Computed values

Zn2GeO4 in I-42d by HSE06+BSE → 589 nm reflectivity 10.30 %, 589 nm refractive index 1.946 [experimental value: Zn2GeO4 (R-3): refractive index = 1.769 (at 589 nm, middle principal value)]
Pb3Se2Te in P-3m1, (11-20) facet, 8.8 Å thin film by HSE12s → ionization energy 5.14 eV
Sc5Sb4S in I4/mmm, (110) facet, 8.6 Å thin film by SOGGA → density of electronic states g(E) within roughly 0.2 eV on either side of the Fermi level 0.334 states/eV per atom
Ag2HgGeSSe3 in Cm, (010) surface, 16.6 Å film by HSE06 → surface energy 0.26 J/m2
Ti4ZnGeC2 in P-6m2, (11-20) facet, 6.1 Å thin film by r2SCAN → mean distance to the closest neighbouring atom 2.151 Å, z_max − z_min of the slab's atomic positions 4.608 Å, minimum nearest-neighbour distance 1.962 Å
palladium germanide (Pd25Ge9) in P-3, Sb_{Ge} (8-fold site), 1-in-9 replacement by PET-MAD-S 1.6 (machine-learned potential) → ΔE_sub 0.30 eV
NaH3O2 in Pbca, sheet, 1 layer by rVV10 → energy of cleavage 0.39 J/m2
NiAl7 in Fm-3m, Zn substituting for Al (next to 12 Al), 1 in 28 by LDA → density of electronic states g(E) within roughly 0.4 eV on either side of the Fermi level 0.434 states/eV per atom
intermetallic IrCo7 in Fm-3m, Ni_{Co} (next to 12 Co), 1-in-28 replacement by HSE06 (remark: doubtful: it includes the strain energy of another functional's geometry) → ΔE_sub 0.19 eV
Sr2HfPtO6 in C2/m by PBEsol → calculated widest gap in the density of states around EF 1.772 eV, calculated gap between the highest occupied and lowest unoccupied levels 1.772 eV
Sc5Pd4Si6 in C2/m, W substituting for Sc (12-fold site), 1 in 10 by PBEsol → ΔE_sub 2.75 eV
hafnium tantalum tin selenide (HfTaSnSe6) in P3m1, Nb_{Ta}, 1-in-4 replacement by SCAN (remark: doubtful: it includes the strain energy of another functional's geometry) → ΔE_sub -0.33 eV